Calculated properties

| crystal | symmetry | functional | theoretical band gap [eV] |
|---|---|---|---|
| WTeMo2O12 | No. 107 | HSE06@PBE | 2.72 |
| ordered Ge0.125Si0.875 | No. 25 | PBE | 0.51 |